At the GGA-PBEsol level, the (10-10) surface of YSc2Al6 (P6/mmm) (13.4 Å film) shows a surface energy γ of 1.39 J/m^2.

At the GGA-PBEsol level, ScIn2AlGaN5 (Cm) shows a S-wave velocity of the polycrystalline material of 3.364 km/s and a θD from elastic constants of 474.4 K.

According to r2SCAN meta-GGA, a neutral Cu-on-Y antisite in YCu4P2 (P42/mnm) (28-atom cell) has a mean radial displacement of the defect's first coordination shell (positive outward) of -0.006 angstrom and a maximum displacement of a host atom from its unrelaxed position of 0.112 angstrom.

At the r2SCAN-L level, Mo₃N₆TiZr₂ (No. 149) shows a near-Fermi-level density of states (DOS, window half-width ≈ 0.4 eV) of 0.356 states/eV per atom.

According to HSE06+D3, an isolated sheet of F₃OV (No. 36) (2 layers) has a mean distance to the closest neighbouring atom of 1.672 angstrom, a thickness d from the bottommost to the topmost atom of 7.508 angstrom and a mean interlayer spacing ⟨d⟩ of 4.270 angstrom.

At the GGA-PBEsol level, As₄BeGeSiZn (No. 5) shows a hole eff. mass (directional harmonic avg.) of 0.178 m0 and an enthalpy of mixing ΔH_mix from the C2 end members BeZnSi₂As₄ and BeZnGe₂As₄ of 1.139 meV/atom.

At the MS1 level, FrMnBr3 (P63/mmc) (remark: not the ground state) shows a magnetic moment of 1.00 μ_B/atom.

At the r2SCAN meta-GGA level, Al₃GaLa₄O₁₂ (No. 2) shows a ⟨ε∞⟩ of 4.436 and a long-wavelength refractive index n∞ averaged over polarisation directions of 2.106.

At the DFT-LDA level, the At₂Cl₂Cs₂Pb (100) surface (No. 139) (14.1 Å film) (remark: doubtful: it includes the strain energy of another functional's geometry) shows a surface energy γ of 0.19 J/m^2.

According to HSE06 hybrid DFT, the (010) surface of SrRhZn (Pnma) (9.0 Å film) (remark: doubtful: it includes the strain energy of another functional's geometry) has a surface energy γ of 0.74 J/m^2.

At the r2SCAN+D3(BJ)-ATM+SOC level, a Ba_La center in BiLa₂S (No. 166) (1 in 14) shows a near-Fermi-level density of states (DOS, window half-width ≈ 0.4 eV) of 0.443 states/eV per atom.

According to HSE06 hybrid DFT, the (100) surface of CaMnRuSi2 (I-4m2) (7.9 Å film) has a near-Fermi-level density of states (DOS, window half-width ≈ 0.2 eV) of 0.362 states/eV per atom, a spin polarisation near the Fermi level of -25.54 % and a largest on-site spin moment of 4.010 μB.

At the GGA-PBEsol level, GeRhRuTa (No. 119) shows a mean atomic volume of 14.5 Å3/atom.

At the r2SCAN+D4 level, a V_Ga⁰ center (site 1 of 3) in Au₃BiGa₄Sr₂ (No. 115) (30-atom cell, from the pure elements) shows a ΔEf of 1.38 eV.

According to GGA-PBEsol, a Pd_Co center (next to 1 Fe, 4 Sb and 3 Sc) in Co₂FeSb₂Sc (No. 31) (1 in 8) has a ΔE_sub of -0.50 eV.

At the GGA-PBEsol level, a Ta_Cu⁰ center in CuTa₃ (No. 223) (32-atom cell) shows a near-Fermi-level density of states (DOS, window half-width ≈ 0.4 eV) of 0.983 states/eV per atom.

At the r2SCAN meta-GGA level, In₈Zn (No. 139) shows a calculated bandgap of 0.00 eV.

According to DFT-LDA, a Bi_Ge center in GePdS₃ (No. 12) (1 in 6) (remark: doubtful: it includes the strain energy of another functional's geometry) has a ΔE_sub of 1.57 eV.

According to GAM, BaMg2SbBi (Cm) has a calculated bandgap of 0.45 eV.

According to rVV10, Mo₃S₇SeTi (No. 6) has a near-Fermi-level density of states (DOS, window half-width ≈ 0.4 eV) of 0.352 states/eV per atom.

At the r2SCAN0 level, N substituting for O in ScOF (Pnma) (1 in 16) (remark: doubtful) shows a calculated widest DOS gap near the Fermi level EF of 4.062 eV.

At the BEEF-vdW level, Ni₄P₄Ti₅ (No. 2) shows a near-Fermi-level density of states (DOS, window half-width ≈ 0.4 eV) of 0.709 states/eV per atom.

According to HSE06+D3(BJ), a vanadium substitutional on S in GaS (No. 166) (7.14% V) has a calculated gap between the highest occupied and lowest unoccupied levels of 0.936 eV, a total spin magnetic moment of the cell of 5 μB and a largest on-site spin moment of 3.178 μB.

At the TASK level, a sheet of BaBi2O4 (R-3m) (3 layers) shows a me* of 1.50 m0.